LC-ωPBE-D3(BJ)/SMD//B3LYP-D4 run on cleavage of the W–O bond by H3PO4 in water for the WO2(OH)-OWO2OH cluster model of WO3, alternative path (not the lowest found) with the incoming ligand adding to the metal first, 2 extra explicit waters, 1 M etchant (remark: this method missed its lab check; rough, as a constrained structure stands in for a saddle; the metal has fewer neighbors than in many solids, so may react far more easily than its film; the metal may hold too few waters; ωB97M-V's barriers on metals are below measured ones; forms with a further bridge, which can be much lower, were left out) finished: ΔG‡(25 °C, largest rise from reactants or any earlier minimum) = 42.2 kJ/mol
ωB97M-V/C-PCM//B3LYP-D4 run on oxidation of the Ge–Ge bond in the Ge model cluster GeH(OH)2-GeH3 by aqueous H2SO5, microsolvated by 3 additional waters, 1 M etchant with its components preassociated, oxidation via a stepwise route (remark: this method missed its lab check; B3LYP-D4 and ωB97M-V disagree, so the saddle may be misplaced; probably too high, as this functional overestimates saddles with a long O-O bond; ωB97M-V's barriers for Ge and SiGe are far above those from measured etch rates) finished: ΔG‡(25 °C, largest rise from reactants or any earlier minimum) = 110.4 kJ/mol, log10 of the reaction rate per bond in 1/s from the Eyring equation at 25 °C with the preassociated etchant complex at 1 M = -6.5
r²SCAN-D4/SMD//B3LYP-D4 run on oxidation of Si(SiH3)2F-H at its Si-H bond by H2O2 with added NH3 in aqueous solution (cluster model of Si), microsolvated by 3 additional waters, 1 M etchant with its components preassociated, oxidation via a stepwise route (remark: this method missed its lab check) finished: ΔG‡(25 °C, largest rise from reactants or any earlier minimum) = 33.2 kJ/mol, log10 of the reaction rate per bond in 1/s from the Eyring equation at 25 °C with the preassociated etchant complex at 1 M = 7.0
PBE0-D3(BJ)/SMD//B3LYP-D4 run on aqueous cleavage of the Ga-O bond of Ga(OH)2(H2O)-OSn(OH)3 (a cluster model of an oxide of In, Ga, Zn or Sn, such as IGZO or ITO) by oxalic acid, 3 additional explicit water molecules, 1 M etchant, pathway in which the metal first binds the incoming group (remark: this method missed its lab check; the metal has fewer neighbors than in many solids, so may react far more easily than its film; the metal may hold too few waters; ωB97M-V's barriers on metals are below measured ones; forms with a further bridge, which can be much lower, were left out) finished: ΔG‡(25 °C, largest rise from reactants or any earlier minimum) = 46.8 kJ/mol, log₁₀(k_TST/s⁻¹) per bond (25 °C, [etchant] = 1 M) = 4.6
ωB97M-V/C-PCM//B3LYP-D4 run on neutral aqueous hydrolysis of Ti(OH)3–OTi(OH)3 (a cluster mimicking TiO2) at the Ti–O bond, hydrolysis in pure water, 3 additional explicit water molecules (remark: this method missed its lab check; the metal has fewer neighbors than in many solids, so may react far more easily than its film; the metal may hold too few waters; ωB97M-V's barriers on metals are below measured ones; forms with a further bridge, which can be much lower, were left out) finished: ΔG‡(25 °C, largest rise from reactants or any earlier minimum) = 56.1 kJ/mol, log₁₀(k_TST/s⁻¹) per bond (pure H₂O, 25 °C) = 3.0
ωB97M-V/C-PCM//B3LYP-D4 run on cleavage of the Ga–N bond by HF in water for the GaCl2(H2O)-NHGa(OH)2(H2O) cluster model of GaN, 3 additional explicit water molecules, 1 M etchant, pathway in which the metal first binds the incoming group (remark: this method missed its lab check; the metal has fewer neighbors than in many solids, so may react far more easily than its film; the metal may hold too few waters; ωB97M-V's barriers on metals are below measured ones; forms with a further bridge, which can be much lower, were left out) finished: ΔG‡(25 °C, largest rise from reactants or any earlier minimum) = 42.7 kJ/mol, log₁₀(k_TST/s⁻¹) per bond (25 °C, [etchant] = 1 M) = 5.3
PBE0-D3(BJ)/SMD//B3LYP-D4 run on wet-etch step in which aqueous F⁻ breaks the Sc-O bond of the Sc2O3 cluster model ScCl2(H2O)-OSc(OH)2(H2O), 3 additional explicit water molecules, 1 M etchant, pathway in which the metal first binds the incoming group (remark: this method missed its lab check; another path, with a much lower barrier, may be taken instead; the metal has fewer neighbors than in many solids, so may react far more easily than its film; the metal may hold too few waters; ωB97M-V's barriers on metals are below measured ones; forms with a further bridge, which can be much lower, were left out) finished: ΔG‡(25 °C, largest rise from reactants or any earlier minimum) = 43.8 kJ/mol, log₁₀(k_TST/s⁻¹) per bond (25 °C, [etchant] = 1 M) = 5.1
ωB97M-V/C-PCM//B3LYP-D4 run on cleavage of the Zn–Se bond by HBr in water for the Zn(OH)(H2O)2-SeH cluster model of ZnSe, alternative to the most favorable pathway found, direct with no intermediate adduct, 3 additional explicit H₂O, 1 M preformed etchant complex (remark: this method missed its lab check; the metal has fewer neighbors than in many solids, so may react far more easily than its film; the metal may hold too few waters; ωB97M-V's barriers on metals are below measured ones) finished: ΔG‡(25 °C, largest rise from reactants or any earlier minimum) = 50.0 kJ/mol
DLPNO-CCSD(T)/CBS//B3LYP-D4 plus ωB97M-V/SMD solvation run on the aqueous cleavage of the Si-O bond of Si(OH)2F-OSi(OH)3 (a cluster model of SiO2) by water, no further explicit waters, etchant at 1 mol/L, associative path (remark: this method missed its lab check) finished: ΔG‡(25 °C, largest rise from reactants or any earlier minimum) = 135.1 kJ/mol, log₁₀(k_TST/s⁻¹) per bond (pure H₂O, 25 °C) = -10.9
r²SCAN-D4/SMD//B3LYP-D4 run on Ge–Ge bond scission in the Ge model cluster Ge(GeH3)(OH)2–GeH3 by F⁻(aq), associative pathway, 6 additional explicit waters, etchant concentration 1 mol/L (remark: this method missed its lab check; ωB97M-V's barriers for Ge and SiGe are far above those from measured etch rates) finished: ΔG‡(25 °C, largest rise from reactants or any earlier minimum) = 99.3 kJ/mol, log₁₀(k_TST/s⁻¹) per bond (25 °C, [etchant] = 1 M) = -4.6
DLPNO-CCSD(T)/CBS//B3LYP-D4 plus ωB97M-V/SMD solvation run on the aqueous oxidation of the Si-Sb bond of SiH2(OH)-SbH2 (a cluster model of antimony-doped silicon) by HO2⁻, 3 further explicit waters, etchant at 1 mol/L, multistep oxidation (remark: this method missed its lab check) finished: ΔG‡(25 °C, largest rise from reactants or any earlier minimum, incl. off-path) = 43.1 kJ/mol, log₁₀(k_TST/s⁻¹) per bond (25 °C, [etchant] = 1 M) = 5.2
ωB97M-V/SMD//B3LYP-D4 run on F⁻ attack on the Si-N bond of Si(NH2)2-NH in the Si(NH2)2NH(SiH2NH)3 ring, a silicon nitride cluster model, in water, associative pathway, 3 additional explicit waters, etchant concentration 1 mol/L (remark: this method missed its lab check; ωB97M-V's Si-N barriers are far below those from measured etch rates) finished: ΔG‡(25 °C, largest rise from reactants or any earlier minimum) = 88.7 kJ/mol, log₁₀(k_TST/s⁻¹) per bond (25 °C, [etchant] = 1 M) = -2.8, per-bond log_10(k_TST/L mol⁻¹ s⁻¹) at 25 °C in the dilute limit = -2.8
PBE0-D3(BJ)/SMD//B3LYP-D4 run on wet-etch step in which aqueous OH⁻ with N(CH3)4⁺ cleaves the Ge-Ge bond of GeH(OH)2-GeH3 (cluster model of Ge), 3 additional explicit water molecules, 1 M preassociated etchant, associative pathway (remark: this method missed its lab check; ωB97M-V's barriers for Ge and SiGe are far above those from measured etch rates) finished: ΔG‡(25 °C, largest rise from reactants or any earlier minimum) = 63.1 kJ/mol, log10 of the reaction rate per bond in 1/s from the Eyring equation at 25 °C with the preassociated etchant complex at 1 M = 1.7
ωB97M-V/C-PCM//B3LYP-D4 run on Si(OH)2F-CH2SiH3 Si-C bond oxidation by aqueous H2O2, cluster model of SiC or SiCO, 3 extra explicit H2O, [etchant] = 1 M, multistep oxidation pathway (remark: this method missed its lab check; probably too high, as this functional overestimates saddles with a long O-O bond) finished: ΔG‡(25 °C, largest rise from reactants or any earlier minimum) = 144.1 kJ/mol, log₁₀(k_TST/s⁻¹) per bond (25 °C, [etchant] = 1 M) = -12.5
ωB97M-V/C-PCM//B3LYP-D4 run on the aqueous cleavage of the Si-O bond of Si(C6H5)(OH)2-OSiH3 (a cluster model of a low-k film or a silane's monolayer) by water (helped by H3PO4), 3 further explicit waters, etchant at 1 mol/L, an alternative to the lowest path found, associative path (remark: this method missed its lab check) finished: ΔG‡(25 °C, largest rise from reactants or any earlier minimum) = 93.9 kJ/mol
LC-ωPBE-D3(BJ)/SMD//B3LYP-D4 run on GeH2(SiH3)-SiH3 + H2O2 reaction in water (Ge–Si bond oxidation, cluster model of SiGe), etchant 1 mol/L, concerted oxidation, no added explicit water molecules (remark: this method missed its lab check; ωB97M-V's barriers for Ge and SiGe are far above those from measured etch rates) finished: ΔG‡(25 °C, largest rise from reactants or any earlier minimum) = 172.5 kJ/mol, log₁₀(k_TST/s⁻¹) per bond (25 °C, [etchant] = 1 M) = -17.4